First-principles data

We ran RPBE//r2SCAN+rVV10 on a neutral S atom on As's site in GaAs(111)B-2×2 free of foreign adsorbates (surface cell area 1.66 nm²) (remark: r2SCAN+rVV10 missed its lab check; includes a rearrangement of the surface; its electronic state is in doubt) and found that its segregation energy, E(atomic layer 3) − E(atomic layer 5) is -0.08 eV.